DFT results

Task: estimate the r2SCAN result for ZrRu$_2$O$_5$ (zirconium ruthenium oxide) (space group #14).
Answer: mass density 6.91 g/cm³, energy relative to competing phases 119 meV per atom, cohesive energy E$_c$ 6.02 eV/atom and DOS at E$_F$ 0.31 per eV per atom

Q: What does r2SCAN give for the Fe-Ni-Pt-Ga compound Fe$_4$NiPt$_2$Ga (space group #139)?
A: The mass density is 11.86 g/cm³, the energy relative to competing phases is 21 meV per atom, the cohesive energy E$_c$ is 4.98 eV/atom and the DOS at E$_F$ is 0.41 per eV per atom.

Task: estimate the r2SCAN+U result for Mn$_4$O$_{10}$Si (space group #136).
Answer: mass density 5.05 g/cm³

Q: What does r2SCAN+U give for ZnNiZrO5 (space group P4/nmm)?
A: The mass density is 4.51 g/cm³ and the energy relative to competing phases is 390 meV per atom.

Q: What does r2SCAN give for LiPaUO$_6$ (lithium protactinium uranium oxide) (space group #12)?
A: The mass density is 8.48 g/cm³, the energy relative to competing phases is 16 meV per atom and the cohesive energy E$_c$ is 6.73 eV/atom.

Q: What does r2SCAN give for calcium nitride (space group #116)?
A: The mass density is 2.86 g/cm³, the cohesive energy E$_c$ is 3.74 eV/atom and the DOS at E$_F$ is 0.005 per eV per atom.
Experiment gives Ca3N2 (cubic, Ia-3) a density of 2.67 g/cm³ (298 K).

Task: estimate the r2SCAN result for MgMn$_4$Ge$_3$ (magnesium manganese germanide) (space group #40).
Answer: mass density 6.35 g/cm³, energy relative to competing phases 60 meV per atom, cohesive energy E$_c$ 3.45 eV/atom and DOS at E$_F$ 0.47 per eV per atom

Task: estimate the r2SCAN result for Mg6As (space group P4/mmm).
Answer: mass density 2.22 g/cm³, energy relative to competing phases 174 meV per atom, cohesive energy E$_c$ 1.99 eV/atom and DOS at E$_F$ 0.32 per eV per atom